Crystal & System & Theory & Remark & Activation energy for reaction out of the adsorbed state from the Arrhenius equation at 250 °C [eV] & log k (base 10, k in s⁻¹) for the surface reaction from the adsorbed state at 250 °C & Common logarithm of the rate coefficient for the reverse process (per second) at 250 °C & Decadic logarithm of the reaction probability per incident molecule at 250 °C \\
\hline
methylated a-SiO$_2$ representing SiOCH, with surface densities of 2.8 nm⁻² for Si-CH$_3$ and 1.4 nm⁻² for OH & reaction O-H* + SiHCl3 → O-SiHCl2* + HCl, 1.45 nm² cell, gas at 10 Pa & transition-state theory on ωB97M-V//r2SCAN+rVV10 & r2SCAN+rVV10 missed its lab check on sticking probabilities; a higher saddle may lie on the way; one patch of a glass that a learned potential made; the slab may have a lower form & 0.93 & 2.3 & -0.6 & -9.5 \\